K3WS4 in I-43m, neutral S-on-W antisite, simulation box of 32 atoms
functional: DFT-PBEsol
electronic density of states near the Fermi level (within about 0.4 eV): 0.394 states/eV per atom

BaPd6Ge4 in P-6m2, Zn substituting for Ge (9-fold site), substituted fraction x = 1/12
functional: DFT-HSE06
electronic density of states near the Fermi level (within about 0.4 eV): 0.321 states/eV per atom

PdSn4 in C2/m
functional: vdW-DF3-opt2
electronic density of states near the Fermi level (within about 0.4 eV): 0.457 states/eV per atom

L12 TiPd3
functional: r2SCAN+SOC
electronic density of states near the Fermi level (within about 0.4 eV): 0.773 states/eV per atom

Ni3Si in P63/mmc, Pt substituting for Ni, substituted fraction x = 1/18
functional: DFT-HSE06
electronic density of states near the Fermi level (within about 0.4 eV): 0.373 states/eV per atom

V2ZnN in R-3m
functional: DFT (LDA)
electronic density of states near the Fermi level (within about 0.4 eV): 0.709 states/eV per atom

LaAuGe in P-6m2
functional: r2SCAN+SOC
electronic density of states near the Fermi level (within about 0.4 eV): 0.555 states/eV per atom

Zr5Pt3 in P63/mcm
functional: r2SCAN+rVV10+SOC
electronic density of states near the Fermi level (within about 0.4 eV): 0.893 states/eV per atom